CaBiReO₆ [P2₁] / r2SCAN / formation energy -2.04 eV per atom
ordered InAs₀.₇₅P₀.₂₅ [P-43m] / r2SCAN+rVV10 / formation energy -0.35 eV per atom
AcCu₈In₇O₁₆ [C2/m] / HSE06 / formation energy -1.33 eV per atom
CsBO2 [P41212] / r2SCAN+rVV10 / formation energy -2.43 eV per atom [experimental value: CsBO2 (R-3c): formation enthalpy = -972 kJ/mol (298 K)]